| crystal | case | method | remark | result |
|---|---|---|---|---|
| the reactant complex of the gas-phase protolysis Ta(NH2)3Br2 + NH3 → Ta(NH2)4Br + HBr | singlet | PW6B95-D3(BJ)//ωB97X-D3(BJ) | not checked against measurements | 298 K enthalpy referenced to the isolated reactants -83.8 kJ/mol |
| a-In–Ga–Zn–O with cation ratio In:Ga:Zn = 1:1:4 | O atom (bonded to 1 In, 1 Ga and 2 Zn; 3.50 Å from the defect) at an O vacancy with one H 3.6 Å away (charge -1; as H on metal; the missing O was bonded to 2 In and 2 Zn; the metals nearest to the vacant site are In at 1.8 Å, In at 2.1 Å, Zn at 2.3 Å, Zn at 2.4 Å and In at 3.5 Å) | HSE06 on r2SCAN geometries | such values missed their lab check; a learned potential made the glass; it may ionize in a larger cell; metals trap two of the electrons, and in HSE06 such forms are almost never as stable as charge +1 | ¹⁷O quadrupole coupling C_Q (eQV_zz/h) 2.69 MHz |
| hydroxylated α-Al2O3(0001) with 15.3 bridging OH per nm² | reaction O-H* + Nb(OEt)5 → O-Nb(OEt)4* + EtOH (first ligand exchange), computational cell spanning 1.37 nm^2 | transition-state theory on HSE06-D3(BJ)//r2SCAN+rVV10 | r2SCAN+rVV10 missed its lab check on barriers; the products lie above the transition state | log10(k/s⁻¹) from the adsorbed state at 100 °C 6.8; log10(k/s⁻¹) from the adsorbed state at 200 °C 8.0; log10(k/s⁻¹) from the adsorbed state at 300 °C 8.9; log10(k/s⁻¹) from the adsorbed state at 400 °C 9.4 |
| a-In-Ga-O (cation ratio In:Ga = 2:1) | Ga atom (neighbours O at 1.82, 1.86 and 1.90 Å; H at 1.53 Å; nearest metal In at 3.00 Å; 1.53 Å from the defect) at an O vacancy holding one H (charge -1; as H on metal; the missing O was bonded to 2 In and 2 Ga; nearest metals In at 1.6 Å, In at 2.0 Å, Ga at 2.2 Å, Ga at 3.0 Å and Ga at 3.3 Å) | r2SCAN | such values missed their lab check; a learned potential made the glass; it may ionize in a larger cell; metals trap two of the electrons, and in HSE06 such forms are almost never as stable as charge +1; includes a lasting rearrangement of the glass | NQCC C_Q for Ga-71 24.4 MHz; EFG asymmetry parameter η 0.62 |